First-principles data

crystal & space group & system & functional & computed band gap [eV] \\
\hline
Zn2Si2PSb2As & C2 & under biaxial strain of +1.5% in the (001) plane & r2SCANh & 1.06 \\